formula & system & method & remark & result \\
\hline
gaseous BHCl & name: chlorohydridoboron & G0W0@ωB97X-D3(BJ)//ωB97X-D3(BJ) & not checked against measurements & binding energy of occupied level 1, counted from the highest, with levels of like energy grouped 8.9 eV; binding energy of occupied level 2, counted from the highest, with levels of like energy grouped 12.8 eV; binding energy of occupied level 3, counted from the highest, with levels of like energy grouped 13.3 eV; binding energy of occupied level 4, counted from the highest, with levels of like energy grouped 14.6 eV; binding energy of occupied level 5, counted from the highest, with levels of like energy grouped 15.0 eV; binding energy of occupied level 6, counted from the highest, with levels of like energy grouped 17.2 eV \\
gaseous Ga(allyl)2 & name: bis(allyl)gallium & G0W0@ωB97X-D3(BJ)//ωB97X-D3(BJ) & not checked against measurements & binding energy of occupied level 1, counted from the highest, with levels of like energy grouped 6.9 eV; binding energy of occupied level 2, counted from the highest, with levels of like energy grouped 8.3 eV; binding energy of occupied level 3, counted from the highest, with levels of like energy grouped 8.7 eV; binding energy of occupied level 4, counted from the highest, with levels of like energy grouped 9.4 eV; binding energy of occupied level 5, counted from the highest, with levels of like energy grouped 9.8 eV; binding energy of occupied level 6, counted from the highest, with levels of like energy grouped 11.1 eV \\
gaseous [LiCl]2 & name: lithium chloride dimer & G0W0@ωB97X-D3(BJ)//ωB97X-D3(BJ) & - & binding energy of occupied level 1, counted from the highest, with levels of like energy grouped 10.9 eV \\
gaseous TeMe(OSiMe3) & name: methyl(trimethylsiloxo)tellurium & G0W0@ωB97X-D3(BJ)//ωB97X-D3(BJ) & - & binding energy of occupied level 1, counted from the highest, with levels of like energy grouped 7.8 eV \\